* Li$_4$Al$_3$H$_{12}$(BH$_4$) (I$\bar{4}$, No. 82): a fit to the RPA's screening (on r2SCAN's bands) inverse screening radius 1.10 Å⁻¹
* Na$_8$P$_2$Se (Immm, No. 71): a fit to the RPA's screening (on r2SCAN's bands) inverse screening radius 1.04 Å⁻¹
* SrSnN$_2$ (I$\bar{4}$2d, No. 122): a fit to the RPA's screening (on r2SCAN's bands) inverse screening radius 1.33 Å⁻¹
* TlF (thallous fluoride) (P6$_3$/m, No. 176): a fit to the RPA's screening (on r2SCAN's bands) inverse screening radius 1.16 Å⁻¹
* Na2AgBr3 (P-3m1): a fit to the RPA's screening (on r2SCAN's bands) inverse screening radius 1.20 Å⁻¹
* KSrBiF$_6$ (P3, No. 143): a fit to the RPA's screening (on r2SCAN's bands) inverse screening radius 1.41 Å⁻¹
* Pb$_2$Mg$_5$Se$_7$ (R$\bar{3}$m, No. 166): a fit to the RPA's screening (on r2SCAN's bands) inverse screening radius 1.20 Å⁻¹
* K$_3$SeS$_2$ (P31m, No. 157): a fit to the RPA's screening (on r2SCAN's bands) inverse screening radius 1.19 Å⁻¹
* GaAlPoTe$_4$ (I$\bar{4}$, No. 82): a fit to the RPA's screening (on r2SCAN's bands) inverse screening radius 1.15 Å⁻¹
* BeAl$_2$S$_4$ (Pnma, No. 62): a fit to the RPA's screening (on r2SCAN's bands) inverse screening radius 1.27 Å⁻¹
* Ba$_3$BiO$_3$Br$_3$ (R3m, No. 160): a fit to the RPA's screening (on r2SCAN's bands) inverse screening radius 1.24 Å⁻¹
* Ba5Lu2Hf5O18 (P3): a fit to the RPA's screening (on r2SCAN's bands) inverse screening radius 1.43 Å⁻¹